Simulation summary

ωB97M-V/SMD//B3LYP-D4 predicts that the aqueous cleavage of the Ge-Si bond of GeF3-SiH3 (a cluster model of SiGe) by HF (3 further explicit waters, etchant at 1 mol/L, associative path) (remark: this method missed its lab check; the change with temperature is unreliable; ωB97M-V's barriers for Ge and SiGe are far above those from measured etch rates) has an activation free energy at 80 °C (largest rise from the reactants or any earlier minimum) of 191.1 kJ mol⁻¹ and a log10 of the pseudo-first-order Eyring rate constant per bond in s⁻¹ at 80 °C and 1 mol/L etchant of -15.4.
ωB97M-V/SMD//B3LYP-D4 predicts that Al–O bond cleavage by Cl⁻ in the aluminum silicate cluster model Al(OH)2(H2O)-OSi(OH)3 in aqueous solution (microsolvated by 3 extra waters, 1 mol/L etchant, metal binds the entering ligand first) (remark: this method missed its lab check; the change with temperature is unreliable; the metal has fewer neighbors than in many solids, so may react far more easily than its film; the metal may hold too few waters; ωB97M-V's barriers on metals are below measured ones; forms with a further bridge, which can be much lower, were left out) has an activation free energy at 80 °C (largest rise from the reactants or any earlier minimum) of 56.3 kJ mol⁻¹ and a log10 of the pseudo-first-order Eyring rate constant per bond in s⁻¹ at 80 °C and 1 mol/L etchant of 4.5.
ωB97M-V/SMD//B3LYP-D4 predicts that the reaction in which H2O2 in water oxidizes the silicon–germanium bond of the SiGe model cluster SiH2(OH)-Ge(GeH3)3 (stepwise oxidative pathway, 1 M etchant, 3 added explicit waters) (remark: this method missed its lab check; the change with temperature is unreliable; ωB97M-V's barriers for Ge and SiGe are far above those from measured etch rates) has an activation free energy at 80 °C (largest rise from the reactants or any earlier minimum) of 98.2 kJ mol⁻¹ and a log10 of the pseudo-first-order Eyring rate constant per bond in s⁻¹ at 80 °C and 1 mol/L etchant of -1.7.
ωB97M-V/SMD//B3LYP-D4 gives aqueous hydrolysis of the silicon–nitrogen bond by H2O in silicon nitride modeled as the Si(NHSiH3)2F-NHSiH3 cluster (model with 3 extra explicit waters, reacting associatively in pure water) (remark: this method missed its lab check; the change with temperature is unreliable; ωB97M-V's Si-N barriers are far below those from measured etch rates) an activation free energy at 80 °C (largest rise from the reactants or any earlier minimum) of 79.2 kJ mol⁻¹, a log10 k (Eyring, per bond, k in s⁻¹, 80 °C, pure water) of 1.1, an activation free energy at 160 °C (largest rise from the reactants or any earlier minimum) of 94.9 kJ mol⁻¹ and a log10 k (Eyring, per bond, k in s⁻¹, 160 °C, pure water) of 1.5.
ωB97M-V/SMD//B3LYP-D4 gives the oxidative attack of aqueous H2O2, accompanied by the H3O⁺ ion, on the Ga–As bond of the Ga(OH)2(H2O)-AsH2 cluster representing GaAs (3 extra explicit H2O, preassociated etchant at 1 mol/L, multistep oxidation) (remark: this method missed its lab check; the change with temperature is unreliable; B3LYP-D4 and ωB97M-V disagree, so the saddle may be misplaced; probably too high, as this functional overestimates saddles with a long O-O bond; the metal has fewer neighbors than in many solids, so may react far more easily than its film; the metal may hold too few waters; ωB97M-V's barriers on metals are below measured ones) an activation free energy at 80 °C (largest rise from the reactants or any earlier minimum) of 120.4 kJ mol⁻¹ and a log10 of the Eyring rate constant per bond (s⁻¹) at 80 °C and 1 M preassociated etchant of -4.9.
ωB97M-V/SMD//B3LYP-D4 gives the aqueous cleavage of the Si-F bond of SiF3-F by NH3 (3 further explicit waters, etchant at 1 mol/L, associative path) (remark: this method missed its lab check; the change with temperature is unreliable) an activation free energy at 80 °C (largest rise from the reactants or any earlier minimum) of 77.4 kJ mol⁻¹ and a log10 of the pseudo-first-order Eyring rate constant per bond in s⁻¹ at 80 °C and 1 mol/L etchant of 1.4.
ωB97M-V/SMD//B3LYP-D4 gives OH⁻-induced Si–N scission of Si(OSiH3)2(OH)-NHSiH3 (SiON cluster model) in water (3 extra explicit H2O, [etchant] = 1 M, associative pathway) (remark: this method missed its lab check; the change with temperature is unreliable; ωB97M-V's Si-N barriers are far below those from measured etch rates) an activation free energy at 80 °C (largest rise from the reactants or any earlier minimum) of 51.3 kJ mol⁻¹ and a log10 of the pseudo-first-order Eyring rate constant per bond in s⁻¹ at 80 °C and 1 mol/L etchant of 5.3.
ωB97M-V/SMD//B3LYP-D4 gives water attack on cluster-modeled GaN (Ga(OH)2(H2O)-NHGa(OH)2(H2O)) with Ga-N bond rupture in aqueous solution (3 extra explicit H2O, pure water, hydrolysis reaction) (remark: this method missed its lab check; the change with temperature is unreliable; the metal has fewer neighbors than in many solids, so may react far more easily than its film; the metal may hold too few waters; ωB97M-V's barriers on metals are below measured ones; forms with a further bridge, which can be much lower, were left out) an activation free energy at 80 °C (largest rise from the reactants or any earlier minimum) of 63.2 kJ mol⁻¹, a log10 k (Eyring, per bond, k in s⁻¹, 80 °C, pure water) of 3.5, an activation free energy at 160 °C (largest rise from the reactants or any earlier minimum) of 77.7 kJ mol⁻¹ and a log10 k (Eyring, per bond, k in s⁻¹, 160 °C, pure water) of 3.6.
ωB97M-V/SMD//B3LYP-D4 predicts that the aqueous cleavage of the Si-C bond of Si(OH)3-CH2NH2 (a cluster model of a low-k film, as made or after a plasma) by acid hydrolysis with H3O⁺ (3 further explicit waters, etchant at 1 mol/L, associative path) (remark: this method missed its lab check; the change with temperature is unreliable) has an activation free energy at 80 °C (largest rise from the reactants or any earlier minimum) of 160.9 kJ mol⁻¹, a log10 of the pseudo-first-order Eyring rate constant per bond in s⁻¹ at 80 °C and 1 mol/L etchant of -10.9, an activation free energy at 160 °C (largest rise from the reactants or any earlier minimum) of 162.9 kJ mol⁻¹ and a log10 of the pseudo-first-order Eyring rate constant per bond in s⁻¹ at 160 °C and 1 mol/L etchant of -6.7.
ωB97M-V/SMD//B3LYP-D4 predicts that the aqueous cleavage of the Si-O bond of Si(OH)3-OSiH3 (a cluster model of SiO2) by HF (2 further explicit waters, etchant at 1 mol/L, associative path) (remark: this method missed its lab check; the change with temperature is unreliable) has an activation free energy at 80 °C (largest rise from the reactants or any earlier minimum) of 73.1 kJ mol⁻¹ and a log10 of the pseudo-first-order Eyring rate constant per bond in s⁻¹ at 80 °C and 1 mol/L etchant of 2.0.
ωB97M-V/SMD//B3LYP-D4 gives the aqueous cleavage of the B-O bond of B(OH)2-OSi(OH)3 (a cluster model of borosilicate glass) by OH⁻ (3 further explicit waters, etchant at 1 mol/L, associative path) (remark: this method missed its lab check; the change with temperature is unreliable) an activation free energy at 80 °C (largest rise from the reactants or any earlier minimum) of 44.7 kJ mol⁻¹ and a log10 of the pseudo-first-order Eyring rate constant per bond in s⁻¹ at 80 °C and 1 mol/L etchant of 6.3.
ωB97M-V/SMD//B3LYP-D4 predicts that the aqueous cleavage of the Si-O bond of Si(OSiH3)(CH3)2-OSiH3 (a cluster model of a low-k organosilicate) by HF with H3O⁺ (3 further explicit waters, etchant at 1 mol/L, its parts already together, direct path with no adduct) (remark: this method missed its lab check; the change with temperature is unreliable) has an activation free energy at 80 °C (largest rise from the reactants or any earlier minimum) of 88.6 kJ mol⁻¹ and a log10 of the Eyring rate constant per bond (s⁻¹) at 80 °C and 1 M preassociated etchant of -0.2.
ωB97M-V/SMD//B3LYP-D4 gives Si-O bond breaking by acid hydrolysis (H3O⁺, aqueous) in the SiF3-OSiF3 cluster model of SiO2 (3 extra explicit H2O, [etchant] = 1 M, associative pathway) (remark: this method missed its lab check; the change with temperature is unreliable; probably too high, as the hydronium must stay beside the bond) an activation free energy at 80 °C (largest rise from the reactants or any earlier minimum) of 78.3 kJ mol⁻¹, a log10 of the pseudo-first-order Eyring rate constant per bond in s⁻¹ at 80 °C and 1 mol/L etchant of 1.3, an activation free energy at 160 °C (largest rise from the reactants or any earlier minimum) of 95.5 kJ mol⁻¹ and a log10 of the pseudo-first-order Eyring rate constant per bond in s⁻¹ at 160 °C and 1 mol/L etchant of 1.4.
ωB97M-V/SMD//B3LYP-D4 gives the aqueous cleavage of the Si-O bond of Si(C2H5)(OH)2-OSiH3 (a cluster model of a low-k film or a silane's monolayer) by water (helped by H3PO4) (3 further explicit waters, etchant at 1 mol/L, associative path) (remark: this method missed its lab check; the change with temperature is unreliable) an activation free energy at 80 °C (largest rise from the reactants or any earlier minimum) of 113.4 kJ mol⁻¹, a log10 of the pseudo-first-order Eyring rate constant per bond in s⁻¹ at 80 °C and 1 mol/L etchant of -3.9, an activation free energy at 160 °C (largest rise from the reactants or any earlier minimum) of 132.4 kJ mol⁻¹ and a log10 of the pseudo-first-order Eyring rate constant per bond in s⁻¹ at 160 °C and 1 mol/L etchant of -3.0.
ωB97M-V/SMD//B3LYP-D4 gives Si-C bond breaking in the Si(CH2SiH3)(OH)2-CH2SiH3 model cluster for SiC or SiCO (etchant: HF, solvent: water) (explicit solvation by 3 extra waters, 1 molar etchant, dissociative channel) (remark: this method missed its lab check; the change with temperature is unreliable) an activation free energy at 80 °C (largest rise from the reactants or any earlier minimum) of 156.8 kJ mol⁻¹ and a log10 of the pseudo-first-order Eyring rate constant per bond in s⁻¹ at 80 °C and 1 mol/L etchant of -10.3.
ωB97M-V/SMD//B3LYP-D4 predicts that the aqueous cleavage of the Si-O bond of Si(CH3)3-OSiH3 (a cluster model of a low-k organosilicate) by H2O2 (keeping its O-O bond) (3 further explicit waters, etchant at 1 mol/L, associative path) (remark: this method missed its lab check; the change with temperature is unreliable) has an activation free energy at 80 °C (largest rise from the reactants or any earlier minimum) of 147.8 kJ mol⁻¹ and a log10 of the pseudo-first-order Eyring rate constant per bond in s⁻¹ at 80 °C and 1 mol/L etchant of -9.0.
ωB97M-V/SMD//B3LYP-D4 predicts that the breaking of the In-O bond in a cluster model of In2O3, InF2(H2O)-OIn(OH)2(H2O), on reaction with F⁻ in the aqueous phase (microsolvated by 3 extra waters, 1 mol/L etchant, metal binds the entering ligand first) (remark: this method missed its lab check; the change with temperature is unreliable; the metal has fewer neighbors than in many solids, so may react far more easily than its film; the metal may hold too few waters; ωB97M-V's barriers on metals are below measured ones; forms with a further bridge, which can be much lower, were left out) has an activation free energy at 80 °C (largest rise from the reactants or any earlier minimum) of 54.2 kJ mol⁻¹ and a log10 of the pseudo-first-order Eyring rate constant per bond in s⁻¹ at 80 °C and 1 mol/L etchant of 4.8.
ωB97M-V/SMD//B3LYP-D4 predicts that the aqueous cleavage of the Si-O bond of Si((CH2)3NH2)(OH)2-OSiH3 (a cluster model of a low-k film or a silane's monolayer) by HF (3 extra explicit H2O, [etchant] = 1 M, associative pathway) (remark: this method missed its lab check; the change with temperature is unreliable) has an activation free energy at 80 °C (largest rise from the reactants or any earlier minimum) of 55.0 kJ mol⁻¹ and a log10 of the pseudo-first-order Eyring rate constant per bond in s⁻¹ at 80 °C and 1 mol/L etchant of 4.7.
ωB97M-V/SMD//B3LYP-D4 predicts that the aqueous cleavage of the Si-O bond of Si(CH(CH3)2)(OH)2-OSiH3 (a cluster model of a low-k film or a silane's monolayer) by water (model with 3 extra explicit waters, reacting associatively in pure water) (remark: this method missed its lab check; the change with temperature is unreliable) has an activation free energy at 80 °C (largest rise from the reactants or any earlier minimum) of 123.5 kJ mol⁻¹, a log10 k (Eyring, per bond, k in s⁻¹, 80 °C, pure water) of -5.4, an activation free energy at 160 °C (largest rise from the reactants or any earlier minimum) of 140.0 kJ mol⁻¹ and a log10 k (Eyring, per bond, k in s⁻¹, 160 °C, pure water) of -3.9.
ωB97M-V/SMD//B3LYP-D4 predicts that Si–O bond cleavage in Si(OSiH3)(OH)2-OSiH3 (a cluster model of SiO2) by H2PO4⁻ in aqueous solution (3 extra explicit H2O, [etchant] = 1 M, associative pathway) (remark: this method missed its lab check; the change with temperature is unreliable) has an activation free energy at 80 °C (largest rise from the reactants or any earlier minimum) of 68.0 kJ mol⁻¹, a log10 of the pseudo-first-order Eyring rate constant per bond in s⁻¹ at 80 °C and 1 mol/L etchant of 2.8, an activation free energy at 160 °C (largest rise from the reactants or any earlier minimum) of 85.4 kJ mol⁻¹ and a log10 of the pseudo-first-order Eyring rate constant per bond in s⁻¹ at 160 °C and 1 mol/L etchant of 2.7.
ωB97M-V/SMD//B3LYP-D4 predicts that the aqueous oxidation of the Si-Si bond of Si(OSiH3)3-SiH3 (a cluster model of silicon under its native oxide) by H2O2 (one-step oxidation, [etchant] = 1 M, 3 extra explicit H2O) (remark: this method missed its lab check; the change with temperature is unreliable) has an activation free energy at 80 °C (largest rise from the reactants or any earlier minimum) of 127.5 kJ mol⁻¹ and a log10 of the pseudo-first-order Eyring rate constant per bond in s⁻¹ at 80 °C and 1 mol/L etchant of -6.0.
ωB97M-V/SMD//B3LYP-D4 gives the Si-H cleavage reaction between the HF2⁻ anion and the native oxide layer on Si in aqueous media (cluster model: Si(OSiH3)3-H) (3 extra explicit H2O, [etchant] = 1 M, associative pathway) (remark: this method missed its lab check; the change with temperature is unreliable) an activation free energy at 80 °C (largest rise from the reactants or any earlier minimum) of 89.2 kJ mol⁻¹ and a log10 of the pseudo-first-order Eyring rate constant per bond in s⁻¹ at 80 °C and 1 mol/L etchant of -0.3.
ωB97M-V/SMD//B3LYP-D4 gives the aqueous cleavage of the Si-Si bond of SiH(OSiH3)2-SiH3 (a cluster model of silicon's native oxide) by F⁻ (3 extra explicit H2O, [etchant] = 1 M, associative pathway) (remark: this method missed its lab check; the change with temperature is unreliable; B3LYP-D4 and ωB97M-V disagree, so the saddle may be misplaced) an activation free energy at 80 °C (largest rise from the reactants or any earlier minimum) of 60.6 kJ mol⁻¹ and a log10 of the pseudo-first-order Eyring rate constant per bond in s⁻¹ at 80 °C and 1 mol/L etchant of 3.9.
ωB97M-V/SMD//B3LYP-D4 gives the aqueous cleavage of the B-O bond of B(OH)2-OSi(OH)3 (a cluster model of borosilicate glass) by HF (3 further explicit waters, etchant at 1 mol/L, associative path) (remark: this method missed its lab check; the change with temperature is unreliable) an activation free energy at 80 °C (largest rise from the reactants or any earlier minimum) of 61.6 kJ mol⁻¹ and a log10 of the pseudo-first-order Eyring rate constant per bond in s⁻¹ at 80 °C and 1 mol/L etchant of 3.7.
ωB97M-V/SMD//B3LYP-D4 gives aqueous-phase rupture of the Zr–N linkage in Zr(OH)3-NH2, a molecular model of surface-oxidised zirconium nitride, by water alone (3 extra explicit H2O, pure water, hydrolysis reaction) (remark: this method missed its lab check; the change with temperature is unreliable; the metal has fewer neighbors than in many solids, so may react far more easily than its film; the metal may hold too few waters; ωB97M-V's barriers on metals are below measured ones) an activation free energy at 80 °C (largest rise from the reactants or any earlier minimum) of 47.4 kJ mol⁻¹, a log10 k (Eyring, per bond, k in s⁻¹, 80 °C, pure water) of 5.9, an activation free energy at 160 °C (largest rise from the reactants or any earlier minimum) of 48.3 kJ mol⁻¹ and a log10 k (Eyring, per bond, k in s⁻¹, 160 °C, pure water) of 7.1.
ωB97M-V/SMD//B3LYP-D4 predicts that the aqueous-phase scission of the Si-C linkage by F⁻ in the Si(OH)2F-CH3 cluster representing a low-κ organosilicate dielectric (3 extra explicit H2O, [etchant] = 1 M, associative pathway) (remark: this method missed its lab check; the change with temperature is unreliable) has an activation free energy at 80 °C (largest rise from the reactants or any earlier minimum) of 184.8 kJ mol⁻¹ and a log10 of the pseudo-first-order Eyring rate constant per bond in s⁻¹ at 80 °C and 1 mol/L etchant of -14.5.
ωB97M-V/SMD//B3LYP-D4 predicts that the cleavage of the Si-N bond in Si(NHSiH3)(NH2)2-NH2 (a Si3N4 model cluster) by aqueous F⁻ (3 extra explicit H2O, [etchant] = 1 M, associative pathway) (remark: this method missed its lab check; the change with temperature is unreliable; ωB97M-V's Si-N barriers are far below those from measured etch rates) has an activation free energy at 80 °C (largest rise from the reactants or any earlier minimum) of 82.0 kJ mol⁻¹ and a log10 of the pseudo-first-order Eyring rate constant per bond in s⁻¹ at 80 °C and 1 mol/L etchant of 0.7.
ωB97M-V/SMD//B3LYP-D4 gives the F⁻-assisted aqueous reaction Si(NH2)3-NHSiH3 + H2O (Si–N cleavage, silicon nitride cluster model) (3 extra explicit H2O, [etchant] = 1 M, associative pathway) (remark: this method missed its lab check; the change with temperature is unreliable; ωB97M-V's Si-N barriers are far below those from measured etch rates) an activation free energy at 80 °C (largest rise from the reactants or any earlier minimum) of 101.2 kJ mol⁻¹ and a log10 of the pseudo-first-order Eyring rate constant per bond in s⁻¹ at 80 °C and 1 mol/L etchant of -2.1.
ωB97M-V/SMD//B3LYP-D4 predicts that Sn-O bond breaking by H2SO4(aq) in SnO2 modeled as a Sn(OH)3-OSn(OH)3 cluster (with 3 extra waters treated explicitly, 1 mol L⁻¹ preassembled etchant, metal first coordinates the incoming group) (remark: this method missed its lab check; the change with temperature is unreliable; the metal has fewer neighbors than in many solids, so may react far more easily than its film; the metal may hold too few waters; ωB97M-V's barriers on metals are below measured ones; forms with a further bridge, which can be much lower, were left out) has an activation free energy at 80 °C (largest rise from the reactants or any earlier minimum) of 53.7 kJ mol⁻¹, a log10 of the Eyring rate constant per bond (s⁻¹) at 80 °C and 1 M preassociated etchant of 4.9, an activation free energy at 160 °C (largest rise from the reactants or any earlier minimum) of 53.6 kJ mol⁻¹ and a log10 of the Eyring rate constant per bond (s⁻¹) at 160 °C and 1 M preassociated etchant of 6.5.
ωB97M-V/SMD//B3LYP-D4 gives the reaction of water with SiH(SiH3)2-F (a cluster model for silicon previously etched with a halogen) that breaks the Si-F bond in aqueous solution (model with 3 extra explicit waters, reacting associatively in pure water) (remark: this method missed its lab check; the change with temperature is unreliable) an activation free energy at 80 °C (largest rise from the reactants or any earlier minimum) of 78.2 kJ mol⁻¹, a log10 k (Eyring, per bond, k in s⁻¹, 80 °C, pure water) of 1.3, an activation free energy at 160 °C (largest rise from the reactants or any earlier minimum) of 92.2 kJ mol⁻¹ and a log10 k (Eyring, per bond, k in s⁻¹, 160 °C, pure water) of 1.8.
ωB97M-V/SMD//B3LYP-D4 predicts that Al-N bond breaking by H2SO4(aq) in AlN modeled as an Al(OH)2(H2O)-NHAl(OH)2(H2O) cluster (with 3 extra waters treated explicitly, 1 mol L⁻¹ preassembled etchant, metal first coordinates the incoming group) (remark: this method missed its lab check; the change with temperature is unreliable; the metal has fewer neighbors than in many solids, so may react far more easily than its film; the metal may hold too few waters; ωB97M-V's barriers on metals are below measured ones; forms with a further bridge, which can be much lower, were left out) has an activation free energy at 80 °C (largest rise from the reactants or any earlier minimum) of 89.4 kJ mol⁻¹, a log10 of the Eyring rate constant per bond (s⁻¹) at 80 °C and 1 M preassociated etchant of -0.4, an activation free energy at 160 °C (largest rise from the reactants or any earlier minimum) of 87.9 kJ mol⁻¹ and a log10 of the Eyring rate constant per bond (s⁻¹) at 160 °C and 1 M preassociated etchant of 2.4.
ωB97M-V/SMD//B3LYP-D4 gives the aqueous cleavage of the Si-O bond of Si(OH)2-O in the ring Si(OH)2O(Si(OH)2O)3 (a cluster model of SiO2) by water (helped by H3PO4) (3 further explicit waters, etchant at 1 mol/L, associative path) (remark: this method missed its lab check; the change with temperature is unreliable) an activation free energy at 80 °C (largest rise from the reactants or any earlier minimum) of 77.7 kJ mol⁻¹, a log10 of the pseudo-first-order Eyring rate constant per bond in s⁻¹ at 80 °C and 1 mol/L etchant of 1.4, an activation free energy at 160 °C (largest rise from the reactants or any earlier minimum) of 96.1 kJ mol⁻¹ and a log10 of the pseudo-first-order Eyring rate constant per bond in s⁻¹ at 160 °C and 1 mol/L etchant of 1.4.